Calculated properties

At the r2SCAN meta-GGA level, AlMn₂Si (Pmmm, #47) shows a mean atoms-in-molecules (AIM) basin volume for Mn of 12.9 Å3, a mean atoms-in-molecules (AIM) basin volume for Al of 9.3 Å3 and a mean atoms-in-molecules (AIM) basin volume for Si of 16.7 Å3.

According to r2SCAN+rVV10, La₃Te₂S (C2/m, #12) has a mean atoms-in-molecules (AIM) basin volume for La of 24.3 Å3, a mean atoms-in-molecules (AIM) basin volume for Te of 41.4 Å3 and a mean atoms-in-molecules (AIM) basin volume for S of 29.3 Å3.